First-principles data

MgZr3Ir2NiAlGa in Pm, monoclinic by LDA -> D(E) averaged from about 0.4 eV below to about 0.4 eV above EF 0.601 states/eV per atom